When AgAlGeSe₄ (space group #82) is calculated with DFT-r2SCAN, the r2SCAN high-frequency relative permittivity is 6.98. When InAlSb2 (space group P-4m2) is calculated with DFT-r2SCAN, the r2SCAN high-frequency relative permittivity is 11.99. When Ca₃Sn₂O₇ (space group #36) is calculated with DFT-r2SCAN, the r2SCAN high-frequency relative permittivity is 3.73. When Ba₂AuScO₄ (space group #123) is calculated with DFT-r2SCAN, the r2SCAN high-frequency relative permittivity is 4.51.